Calculated properties

| Compound | Symmetry | Method | F_vib including zero-point energy at 50 K [meV/atom] | F_vib including zero-point energy at 100 K [meV/atom] | F_vib including zero-point energy at 200 K [meV/atom] | F_vib including zero-point energy at 298 K [meV/atom] | F_vib including zero-point energy at 600 K [meV/atom] | F_vib including zero-point energy at 1000 K [meV/atom] |
|---|---|---|---|---|---|---|---|---|
| BaFe3P3O12 | Imma | r2SCAN+U | 85 | 84 | 76 | 61 | -15 | -170 |
| Ba2H3Br | P-3m1 | r2SCAN | 76 | 71 | 54 | 30 | -76 | -270 |
| LaCr3B4O12 | R32 | r2SCAN+U | 101 | 101 | 95 | 84 | 20 | -116 |
| NH4CN7 | P21 | r2SCAN+rVV10 | 190 | 188 | 181 | 170 | 114 | 0.0 |
| DyTlS2 | R-3m | r2SCAN+rVV10 | 26 | 19 | -6 | -43 | -198 | -463 |
| CaPF7 | P-1 | r2SCAN | 71 | 69 | 59 | 42 | -45 | -214 |
| tetragonal WSi2 | I4/mmm | r2SCAN | 52 | 51 | 42 | 24 | -70 | -252 |
| Ruddlesden–Popper Ta2SrLi2O7 | Cmcm | r2SCAN | 64 | 63 | 54 | 36 | -52 | -226 |
| Gd2Cl3 | C2/m | r2SCAN+rVV10 | 27 | 22 | 0.0 | -33 | -177 | -428 |
| CaBa2Se3 | P-3m1 | r2SCAN+rVV10 | 20 | 14 | -12 | -50 | -210 | -483 |
| AuLaGe | P6_3mc | r2SCAN | 19 | 12 | -17 | -58 | -226 | -509 |
| BiAgSCl2 | Cmcm | r2SCAN | 23 | 16 | -12 | -50 | -212 | -487 |